DFT results

Compound & Symmetry & Case & Method & Remark & Principal ²⁷Al hyperfine coupling of smallest magnitude [MHz] & Intermediate-magnitude principal component of A(²⁷Al) [MHz] & Aluminum-27 A-tensor principal value with the largest magnitude [MHz] \\
\hline
alpha-Al2O3 & R-3c & Ca on Al's site next to Cl on O's site, charge +1, spin 1/2, about C1 symmetry, nucleus: Al with 6 O at 1.78 to 2.22 Å, 2.22 Å from the atom with the most spin & HSE06 hybrid DFT & the isotropic part lacks core polarization & -21.3 & -22.3 & -22.9 \\
wurtzite AlN & P63mc & vanadium (V, which isn't a vacancy) on Al's site, charge -1, spin 3/2, about C1 symmetry, nucleus: Al with 4 N at 1.84 to 1.91 Å, 3.14 Å from the atom with the most spin & HSE06 hybrid DFT & the isotropic part lacks core polarization & 4.64 & 5.15 & 6.35 \\